Simulation summary

* ScSi2 (space group C2/m): DFT-r2SCAN imaginary part of the dielectric constant due to interband transitions at 3 eV 14, imaginary part of the dielectric constant due to interband transitions at 5 eV 12
* V2Rh3Ir3 (space group Amm2): DFT-r2SCAN imaginary part of the dielectric constant due to interband transitions at 0.5 eV 62, imaginary part of the dielectric constant due to interband transitions at 0.75 eV 47, imaginary part of the dielectric constant due to interband transitions at 1 eV 38, imaginary part of the dielectric constant due to interband transitions at 1.25 eV 46, imaginary part of the dielectric constant due to interband transitions at 1.5 eV 56, imaginary part of the dielectric constant due to interband transitions at 2 eV 60
* YCu2GaGe (space group P4/nmm): DFT-r2SCAN imaginary part of the dielectric constant due to interband transitions at 3 eV 12, imaginary part of the dielectric constant due to interband transitions at 5 eV 8.0
* SrSn3 (space group P4mm): DFT-r2SCAN imaginary part of the dielectric constant due to interband transitions at 0.5 eV 95, imaginary part of the dielectric constant due to interband transitions at 0.75 eV 75, imaginary part of the dielectric constant due to interband transitions at 1 eV 58, imaginary part of the dielectric constant due to interband transitions at 1.25 eV 43, imaginary part of the dielectric constant due to interband transitions at 1.5 eV 32, imaginary part of the dielectric constant due to interband transitions at 2 eV 21
* Nb6CrGa (space group Pm-3): DFT-r2SCAN imaginary part of the dielectric constant due to interband transitions at 3 eV 17, imaginary part of the dielectric constant due to interband transitions at 5 eV 11
* La6AsP5 (space group C2/m): r2SCAN+rVV10 imaginary part of the dielectric constant due to interband transitions at 3 eV 7.6, imaginary part of the dielectric constant due to interband transitions at 5 eV 6.9
* YBi2WO8 (space group Cmmm): DFT-r2SCAN imaginary part of the dielectric constant due to interband transitions at 0.5 eV 15, imaginary part of the dielectric constant due to interband transitions at 0.75 eV 2.3, imaginary part of the dielectric constant due to interband transitions at 1 eV 0.37, imaginary part of the dielectric constant due to interband transitions at 1.25 eV 0.09, imaginary part of the dielectric constant due to interband transitions at 1.5 eV 0.06, imaginary part of the dielectric constant due to interband transitions at 2 eV 1.7
* Ti3Co2Al (space group P4/mmm): DFT-r2SCAN imaginary part of the dielectric constant due to interband transitions at 0.5 eV 50, imaginary part of the dielectric constant due to interband transitions at 0.75 eV 39, imaginary part of the dielectric constant due to interband transitions at 1 eV 29, imaginary part of the dielectric constant due to interband transitions at 1.25 eV 25, imaginary part of the dielectric constant due to interband transitions at 1.5 eV 21, imaginary part of the dielectric constant due to interband transitions at 2 eV 22
* HfNb5C6 (space group C2/m): DFT-r2SCAN imaginary part of the dielectric constant due to interband transitions at 0.5 eV 64, imaginary part of the dielectric constant due to interband transitions at 0.75 eV 24, imaginary part of the dielectric constant due to interband transitions at 1 eV 13, imaginary part of the dielectric constant due to interband transitions at 1.25 eV 11, imaginary part of the dielectric constant due to interband transitions at 1.5 eV 9.6, imaginary part of the dielectric constant due to interband transitions at 2 eV 8.8
* Ca2Pd3Sb2 (space group C2/m): DFT-r2SCAN imaginary part of the dielectric constant due to interband transitions at 0.5 eV 26, imaginary part of the dielectric constant due to interband transitions at 0.75 eV 33, imaginary part of the dielectric constant due to interband transitions at 1 eV 28, imaginary part of the dielectric constant due to interband transitions at 1.25 eV 17, imaginary part of the dielectric constant due to interband transitions at 1.5 eV 13, imaginary part of the dielectric constant due to interband transitions at 2 eV 12
* TaVMn2Fe2Ge2 (space group P-4m2): DFT-r2SCAN imaginary part of the dielectric constant due to interband transitions at 3 eV 16, imaginary part of the dielectric constant due to interband transitions at 5 eV 10
* BaMgIn2Sn (space group Imm2): DFT-r2SCAN imaginary part of the dielectric constant due to interband transitions at 0.5 eV 40, imaginary part of the dielectric constant due to interband transitions at 0.75 eV 26, imaginary part of the dielectric constant due to interband transitions at 1 eV 25, imaginary part of the dielectric constant due to interband transitions at 1.25 eV 26, imaginary part of the dielectric constant due to interband transitions at 1.5 eV 23, imaginary part of the dielectric constant due to interband transitions at 2 eV 25